DFT results

crystal & system & theory & remark & energy of the transition state relative to the neutral dangling bond alone and H2O in the gas [eV] \\
\hline
a Si dangling bond (backed by three O) near the interface of nitrided SiO2 on Si0.75Ge0.25(110) strained to Si & 6.1 Å into the amorphous SiO2 from interface 1, total charge 0, reaction: Si• + H2O → Si-OH + H & r2SCAN+rVV10 & one path at one site in one model; the bonds that change differ from those named; only one step of a longer route, starting from an intermediate; not checked against measurements & -0.15 \\